Calculated properties

compound, symmetry, system, theory, enthalpy of formation [eV per atom], experimental value
Ta₃Te₂, "I4/mmm, tetragonal", -, r²SCAN+rVV10, -0.29, -
Fe₃LaSi₂, "P6/mmm, hexagonal", -, r²SCAN, -0.30, -
spinel Sn₂GeN₄, -, -, r²SCAN, 0.11, -
RbFe2S3, Cmcm, -, r²SCAN, -0.93, -
CoTcBaAs₂, "I-4m2, tetragonal", -, GGA-PBEsol, -0.62, -
RbNaZrF6, Pnma, -, r²SCAN0, -3.74, -
ordered NaCd₀.₅Zn₀.₅Sb, "P2₁/m, monoclinic", -, GGA-PBE, -0.33, -
Be₂AsI, "Pmmn, orthorhombic", -, r²SCAN+rVV10, -0.30, -
YBO2Se, Cmc21, -, GGA-PBE, -2.48, -
Fe₄MgGe₂, "P4₂/mnm, tetragonal", -, GGA-PBE, -0.05, -
Lu3O4I, Cmcm, -, GGA-PBE, -3.04, -
BaSr2Sb4, Cmmm, -, r²SCAN, -0.96, -
MgNiSi, Ama2, no spin, r²SCAN, -0.41, -
Al₂ZnCu₂Te₅, "C2, monoclinic", -, r²SCAN, -0.44, -
AlB2-type Ga₂Ba, -, -, GGA-PBE, -0.48, -
MoMnTeBr₃, "Pm, monoclinic", -, r²SCAN+U+rVV10, -0.82, -
trigonal GST, -, -, vdW-DF3-opt2, -0.11, "formation enthalpy -96.16 kJ/mol (layered tetradymite-like, 298 K, silver-saturated, extrapolated from 455-505 K, EMF of galvanic cells)"
Ba3CdTiN4, P4/nmm, -, r²SCAN, -0.91, -
W₃Sr₂Na₂O₁₂, "R32, rhombohedral", -, HSE06, -2.40, -
Ga₁₂RhU₄, "Im-3m, cubic", -, r²SCAN, -0.50, -
Li3P7, R3m, -, r²SCANh, -0.38, -
1T-Gd₂CCl₂, -, -, r²SCAN+rVV10, -1.76, -
Ru₂Gd₃Si₃, "Cmcm, orthorhombic", -, r²SCAN, -0.83, -
MgBa₂F₆, "Fm-3m, cubic", -, HSE06, -3.84, -
Ir₃V, "I4/mmm, tetragonal", -, GGA-PBE, -0.41, -
NaZnBi, P4/nmm, -, r²SCAN, -0.28, -
AlCd₂Lu, "Fm-3m, cubic", -, r²SCAN, -0.12, -
Th₂La₂GeS₅, "Pmn2₁, orthorhombic", -, GGA-PBE, -1.81, -
Ti₂AgLaO₆, "R32, rhombohedral", -, HSE06, -2.83, -
Tc₂MoN₂, "R3m, rhombohedral", -, r²SCAN, -0.30, -
Hf₃Ca₂O₈, "Pm, monoclinic", -, r²SCAN, -3.65, -
ordered Ba₀.₅Ca₀.₅TcO₃, "P-62c, hexagonal", -, r²SCAN, -2.31, -